DFT results

O3-ScNaO2 (ε_biax = +2% in the (0001) plane) was studied in DFT-r2SCAN, where its energy relative to the unstrained cell equals 9.251 meV/atom and its mean in-plane stress, positive in tension equals 6.341 GPa.

ordered Ga0.5Al0.5P in #156 (-2% strain applied along the [0001] axis) was studied in DFT-PBE, where its energy relative to the unstrained cell equals 4.245 meV/atom and its uniaxial stress, positive in tension equals -3.255 GPa.

Within rigid-ion Morse (force field), Ruddlesden-Popper Sr2TiO4 in I4/mmm (-3% biaxial strain in the (001) plane) is found to have an energy relative to the unstrained cell of 16.90 meV/atom and a mean in-plane stress, positive in tension of -6.983 GPa.

zinc-blende InP in #216 ([110] axis strained by +2.4%, remaining dimensions unchanged) was studied in PET-MAD-S 1.6 (machine-learned potential), where its energy relative to the unstrained cell equals 4.791 meV/atom and its uniaxial stress, positive in tension equals 2.521 GPa.

Within WC, zinc-blende ZnSe in F-43m (+1% biaxial strain in the (110) plane) is found to have an energy relative to the unstrained cell of 1.378 meV/atom and a mean in-plane stress, positive in tension of 1.202 GPa.

barium copper selenide (BaCu2Se2) in #139 (ε_biax = -1.5% in the (001) plane) was studied in DFT-r2SCAN, where its energy relative to the unstrained cell equals 3.401 meV/atom and its mean in-plane stress, positive in tension equals -1.598 GPa.

indium aluminum nitride (InAl2N3) in #119 (ε_biax = -4.5% in the (001) plane) was studied in optB88-vdW, where its energy relative to the unstrained cell equals 38.34 meV/atom and its mean in-plane stress, positive in tension equals -11.83 GPa.

Within PET-OMat-S (machine-learned potential), α-Sn in #227 (+1% strain applied along the [111] axis) is found to have an energy relative to the unstrained cell of 0.624 meV/atom and a uniaxial stress, positive in tension of 0.536 GPa.